First-principles data

crystal	symmetry	case	theory	remark	result
Au5Hf(1 0 0) surface	No. 12	thickness t = 13.2 Å	r²SCAN	-	N(E) within ~0.2 eV of EF 0.418 states/eV per atom
V2GaC	P63/mmc	Si substituting for Ga, 1 in 8	HISS	-	N(E) within ~0.4 eV of EF 0.404 states/eV per atom
HfO3Pb(11-20) surface	No. 148	thickness t = 11.3 Å	rev-vdW-DF2	doubtful: it includes the strain energy of another functional's geometry	surface energy σ 1.0 J m⁻²
PtTa4	No. 87	V_Pt⁰, supercell of 25 atoms	r²SCAN+rVV10+SOC	-	N(E) within ~0.4 eV of EF 0.763 states/eV per atom